Computed values

missing O atom with H added, near the boundary of amorphous HfO2 on amorphous InGaZn4O7 (in the amorphous InGaZn4O7, 0.6 Å away from interface 1) was studied in HSE06 (remark: one site in one model; the defect moves or rebonds away from this site; a lower state of another sort isn't counted; a lower structure may be missing; the passivant doesn't stay bonded at the defect; a nearby site is lower; includes a wider rearrangement of the stack; its depth differs with its charge; not checked against measurements), where its E_B, positive when bound, relative to interstitial H 5.8 Å deep in amorphous InGaZn4O7, E_F = E_VBM of amorphous InGaZn4O7 equals 1.18 eV and its H binding energy relative to interstitial H 5.8 Å into a-InGaZn4O7, positive if bound, E_F at the CBM of a-InGaZn4O7 equals 1.18 eV.